{"compound": "CrBrCl", "space_group": "P4/nmm", "method": "PET-OMat-S (machine-learned potential)", "remark": "without LO-TO splitting", "highest-frequency Γ mode without LO–TO splitting [cm-1]": 194}